SnIrI5 in P21, (100) surface plane
functional: DFT (r2SCAN)
γ_surf: 0.03 J/m^2

Pd2AuPb in P4/mmm
functional: DFT (r2SCAN)
ρ: 14.37 g/cm^3
energy relative to competing phases: 50 meV atom⁻¹
E_coh per atom: 3.79 eV/atom
density of states at the Fermi level: 0.48 per eV per atom

Se5S in P1, (10-1) surface plane
functional: r2SCAN+rVV10
γ_surf: 0.21 J/m^2

YMg2Ni in Cmcm
functional: DFT (r2SCAN)
average volume per atom: 21.7 Å^3/atom

Ti4InAlN2 in Pmmn
functional: DFT (r2SCAN)
heat of formation: -1.24 eV/atom

Cs2K2Ni3F10 in I4/mmm
functional: hybrid DFT (HSE06)
theoretical bandgap: 6.19 eV

Li2Ta5Os3Ir3Al2Sn3 in C2, (11-2) surface
functional: DFT (r2SCAN)
remark: may be polar
γ_surf: 2.31 J/m^2

chalcopyrite magnesium germanium phosphide
functional: hybrid DFT (HSE06)
theoretical bandgap: 2.07 eV
experiment: MgGeP2 (sphalerite, F-43m): band gap = 2.0 eV

SrLaCdSbO6 in Pc
functional: HSEsol
theoretical direct band gap: 4.16 eV
theoretical E_g^SOC: 4.16 eV
ρ: 6.83 g/cm^3
energy relative to competing phases: -20 meV atom⁻¹

TaGaAs in I4/mmm
functional: DFT (r2SCAN)
compression modulus: 153 GPa

Zn3CoSe4 in Pmc21, (010) surface plane
functional: the study of adsorption in HSE06+D4 (starting from r2SCAN's structures)
E_ads of CO (HSE06+D4): -0.35 eV

SmNiSb2 in P4/nmm
functional: DFT (r2SCAN)
average volume per atom: 23.0 Å^3/atom

Sr4Be4(PO4)4(OH)3F in P1
functional: hybrid DFT (HSE06)
net magnetization: 0.00 μ_B/atom

BiIn2O3F3 in P21212
functional: r2SCAN+rVV10
ρ: 7.61 g/cm^3
E_coh per atom: 4.34 eV/atom

Ni5Ir2Al5Si3 in R3m
functional: DFT (r2SCAN)
shear modulus G: 57 GPa
Young's modulus (Y): 155 GPa

Ba2Th3CSb3 in P63/mcm
functional: DFT (r2SCAN)
net magnetization: 0.00 μ_B/atom

Na2CuSbSe4 in I-42m
functional: r2SCAN+rVV10
net magnetization: 0.00 μ_B/atom

ThCuGeN in P4/nmm, (001) surface plane
functional: DFT (r2SCAN)
r2SCAN E_ads(NH3, molecular): -0.81 eV

Zr2S in P63/mmc
functional: r2SCAN+rVV10
shear modulus G: 68 GPa
Young's modulus (Y): 174 GPa

dimolybdenum nitride in Cmcm, (111) surface plane
functional: DFT (r2SCAN)
work function φ: 4.54 eV
experiment: Mo2N (phase not stated): work function = 5.33 eV

Cu2InAlSe3S in P1, (100) surface
functional: DFT (r2SCAN)
γ_surf: 0.44 J/m^2

ScZr3N5 in Cm
functional: DFT (r2SCAN)
ρ: 5.46 g/cm^3
energy relative to competing phases: 18 meV atom⁻¹
E_coh per atom: 6.87 eV/atom

Cu3NbO4 in I-42m
functional: hybrid DFT (HSE06)
theoretical direct band gap: 1.44 eV
theoretical E_g^SOC: 1.35 eV

Sm2BiSb in R-3m, (10-14) surface plane
functional: DFT (r2SCAN)
work function φ: 4.00 eV

PtGeSe in P213
functional: DD-RSH-CAM with spin-orbit coupling
theoretical bandgap: 0.89 eV

Zn2AlVN4 in Pc
functional: DFT (r2SCAN)
average volume per atom: 11.2 Å^3/atom

BaCaMgP2 in Cmc21
functional: DFT (r2SCAN)
electronic dielectric permittivity ε_el (r2SCAN meta-GGA): 7.41

Ca5Mo2Re6O32 in P-1
functional: DFT (r2SCAN)
theoretical bandgap: 3.78 eV

Mn5Ge4O18 in C2/m
functional: DFT (r2SCAN)
shear modulus G: 50 GPa
Young's modulus (Y): 133 GPa

BaSc3GeN2 in I4/mmm
functional: DFT (r2SCAN)
average volume per atom: 19.0 Å^3/atom

Ti9O2N8 in R-3m, (0001) surface plane
functional: DFT (r2SCAN)
work function φ: 5.52 eV

half-Heusler FeZrTe, (110) surface plane, atoms: as cut
functional: r2SCAN+rVV10
ionisation potential from a semi-local functional: 3.97 eV
electron affinity E_ea calculated with a semilocal XC functional: 2.61 eV